Computed values

[r2SCAN meta-GGA] MnFeAl4 (P4/mmm): magnetic moment = 0.00 μB per atom
[r2SCAN, from the optical spectrum] Ti3NiAl2N (No. 227): plasma energy of the free electrons = 1.61 eV
[GGA-PBEsol] rock-salt hafnium carbide (No. 225): phonon-limited resistivity at 300 K = 13.3 μΩ cm; vs measured: resistivity 40 μΩ cm (ceramic)
[r2SCAN meta-GGA] MoCo3 (No. 187), (11-20) surface plane: work function = 4.15 eV
[r2SCAN meta-GGA] YCoGa3Ge (No. 63), (111) surface plane, non-spin-polarized: work function = 3.86 eV
[r2SCAN meta-GGA] Ag2CuAsS4 (No. 82): formation energy = -0.19 eV per atom
[the Boltzmann equation for a metal (r2SCAN, scaled by Ziman's formula, with PBEsol's spin-orbit correction)] GaHf3N2 (No. 194): phonon-limited resistivity at 77 K by Ziman's formula = 8.55 μΩ cm
[r2SCAN meta-GGA] V12CrSi3 (No. 47), (102) surface plane: surface energy = 2.74 J/m²